First-principles data

Q: What does PET-MAD-S 1.6 (machine-learned potential) give for NbWVC3 (Amm2) (remark: without LO-TO splitting)?
A: The highest zone-center phonon frequency is 605 cm⁻¹.

Q: What does DFT (r2SCAN) give for rhombohedral La₂RhAu (No. 160)?
A: The resistivity at 300 K is 62.5 μΩ cm.

Task: estimate the DFT (PBEsol) result for cubic Rb₂KRhF₆ (No. 225).
Answer: lowest optical phonon at the zone centre (negative if imaginary) -63.56 cm⁻¹

Task: estimate the DFT (r2SCAN) result for orthorhombic W₂AgRh (No. 25).
Answer: density 15.69 g/cm³, mean distance to the nearest neighbour 2.735 Å, lattice constant a 2.745 Å, lattice constant b 4.489 Å, lattice constant c 4.968 Å and mean distance from the Ag site to its 12 nearest neighbours 2.792 Å

Q: What does PET-MAD-S 1.6 (machine-learned potential) give for monoclinic Sn₅SSeTe₃ (No. 8)?
A: The lowest optical phonon at the zone centre (negative if imaginary) is 32.89 cm⁻¹.

Task: estimate the DFT (r2SCAN) result for tetragonal Rb₂ZrClI₄Br (No. 107) (remark: doubtful).
Answer: hole mass (harmonic mean over directions) 0.874 m_e

Q: What does rVV10 give for monoclinic BiSb₃Se₆ (No. 6)?
A: The volume is 28.7 Å³ per atom.

Q: What does LAK give for Pd3Ag (Pm-3m) (-2.25% biaxial strain in the (001) plane) (remark: doubtful)?
A: The mean Fermi velocity is 3.165 10⁵ m/s.